According to r2SCAN, nickel diffusion via vacancies in cubic zirconium carbide [Fm-3m] (replacing carbon, with a carbon-site vacancy as its partner) has a magnetic moment of Ni (in the lowest state) of 0 μB, a relaxation volume (in the lowest state) of 9.6 Å³ and a shortest Ni-Zr distance (in the lowest state) of 2.44 Å.